First-principles data

Crystal; Space group; Theory; Result
CuZn3InS5; P1; r2SCAN shifted to the HSE06 gap; "long-wavelength refractive index 2.39; optical dielectric constant 5.72; refractive index at 589 nm 2.58; long-wavelength birefringence 0.031; optical birefringence at 589 nm 0.036; photon energy at which the direct absorption coefficient reaches 1 μm⁻¹ 2.25 eV"
K₂Pt(PO₄)₂; #147; r2SCAN shifted to the HSE06 gap; "long-wavelength refractive index 1.76; optical dielectric constant 3.10; refractive index at 589 nm 1.80; long-wavelength birefringence 0.006; optical birefringence at 589 nm 0.005; Abbe coefficient 26"
Sr₂InS₄; #2; r2SCAN+rVV10 shifted to the HSE06 gap; "long-wavelength refractive index 2.22; optical dielectric constant 4.95; refractive index at 589 nm 2.32; long-wavelength birefringence 0.057; optical birefringence at 589 nm 0.065; Abbe coefficient 17"
C₄H₁₈Ca₂Cl₄O₈; #14; r2SCAN+rVV10 shifted to the HSE06 gap; "long-wavelength refractive index 1.59; optical dielectric constant 2.52; refractive index at 589 nm 1.60; long-wavelength birefringence 0.042; optical birefringence at 589 nm 0.043; Abbe coefficient 62"
Sr₂Bi₂S₅; #164; r2SCAN+rVV10 shifted to the HSE06 gap; "long-wavelength refractive index 2.78; optical dielectric constant 7.71; refractive index at 589 nm 3.12; long-wavelength birefringence 0.209; optical birefringence at 589 nm 0.304; photon energy at which the direct absorption coefficient reaches 1 μm⁻¹ 2.32 eV"
Cs₃Tl(SeO₃)₂; #164; r2SCAN shifted to the HSE06 gap; "long-wavelength refractive index 1.79; optical dielectric constant 3.22; refractive index at 589 nm 1.84; long-wavelength birefringence 0.091; optical birefringence at 589 nm 0.101; Abbe coefficient 25"
Fr₃GaO₃; #12; r2SCAN+rVV10 shifted to the HSE06 gap; "long-wavelength refractive index 1.89; optical dielectric constant 3.57; refractive index at 589 nm 1.93; long-wavelength birefringence 0.049; optical birefringence at 589 nm 0.056; Abbe coefficient 28"
CaBiO(CO₃)F; #54; r2SCAN shifted to the HSE06 gap; "long-wavelength refractive index 1.93; optical dielectric constant 3.71; refractive index at 589 nm 1.96; long-wavelength birefringence 0.031; optical birefringence at 589 nm 0.035; Abbe coefficient 34"